Calculations on Ti substituting for Hf in a TiN(001)/monoclinic HfO₂(010)/TiN(001) stack (in monoclinic HfO₂, 10.6 Å from the outermost electrode layer at interface 1, site with 7 O nearest neighbours, areal density 9.4×10¹³ cm⁻²) with LAK (remark: one site in one model) yield a defect charge state in electronic equilibrium with the electrode of -1 e, a Bader electrons gained by the electrode from the defect of -0.45 and a titanium Bader charge of 2.09 e.